Simulation summary

Crystal & Symmetry & System & Functional & Result \\
\hline
SnAg2SeS2 & Cc & - & an optimally tuned hybrid (PBE-based) & tuned amount of Fock exchange in the short range 27.8 %; spread of the Wannier function used for tuning 2.15 Å² \\
gadolinium tungsten oxide (Gd6WO12) & R-3 & - & r2SCAN & crystallographic density Dx 8.18 g/cm3; formation energy ΔEcp relative to the most competing phases -23 meV/atom; cohesive energy per atom 6.99 eV per atom \\
strontium hafnium oxide (Sr6HfO8) & Fm-3m & (210)-oriented surface & r2SCAN & surface energy 1.06 J m-2 \\
Sc-Pd compound ScPd & Pm-3m & - & anisotropic Eliashberg theory in r2SCAN & r2SCAN superconducting critical temperature from the anisotropic Eliashberg equations with any spin–orbit coupling (SOC) correction applied 0.0 K \\
Sc2BiSe & P63/mmc & - & r2SCAN & shear modulus of elasticity 46 GPa; Young's modulus E 114 GPa \\
MgGeP2 & I-42d & - & derived from AMSET without the carriers' screening of phonons (r2SCAN's bands fitted to HSE06's, with spin-orbit coupling), and from the phonons' Boltzmann equation (r2SCAN) & peak p-type ZT at 600 K with the lattice thermal conductivity scaled from 300 K 0.101 \\
CaTi4N6 & Cmcm & - & HSE06 & net magnetization 0.00 μB per atom \\
Ti3MgLa2Ca2O12 & P1 & - & r2SCAN+rVV10 & net magnetization 0.00 μB per atom \\
caesium tungstate & Pnma & - & r2SCAN+rVV10 & crystallographic density Dx 5.38 g/cm3; formation energy ΔEcp relative to the most competing phases -113 meV/atom; cohesive energy per atom 5.43 eV per atom \\
BaGe2O5 & Cmce & (001) surface & r2SCAN+rVV10 & ionization potential (IP) 5.06 eV \\
Sc2N & Fd-3m & - & r2SCAN & mean atomic volume 15.9 A^3/atom \\
palladium vanadium oxide (PdV2O6) & C2/c & - & Boltzmann equation in r2SCAN+U & wave-like tunneling fraction of the lattice thermal conductivity at 300 K from the Boltzmann transport equation with r2SCAN+U 11.51 %; maximum-to-minimum directional phonon thermal conductivity ratio at 300 K from r²SCAN+U 1.81; lowest directional κL at 300 K (r²SCAN+U) 2.79 W/mK; mean relative phonon linewidth at 300 K (r2SCAN+U) 2.7 %; Tr(κph)/3 at 300 K from the phonon Boltzmann equation at the r2SCAN+U level 3.69 W/mK \\